DFT results

formula; symmetry; case; theory; computed band gap [eV]
W2MoGe3Si3; I4mm; (110) surface, 4.6 Å film; HSE06 hybrid DFT; 0.00